Computed values

crystal, case, functional, remark, top of the slab's occupied states referenced to vacuum before the step [eV], lowest unoccupied energy level of the starting slab with respect to vacuum [eV], "Δμ⊥ per cell (TS minus unreacted surface, positive toward vacuum) [e Å]"
α-cristobalite SiO2(101) with 4.9 single silanols per nm², "reaction Al-O-H* + Sn(NMe2)4 → Al-O-Sn(NMe2)3* + HNMe2 (next cycle's ligand exchange; following O-H* + AlMe3 → O-AlMe2* + CH4 and then O-AlMe2* + H2O → O-AlMe(OH)* + CH4 and then O-AlMe(OH)* + H2O → O-Al(OH)2* + CH4; the grafted Al is bonded to one O and one OH of the surface), 1.63 nm² cell", r2SCAN+rVV10, the starting surface has a lower form, -7.56, -1.39, 0.82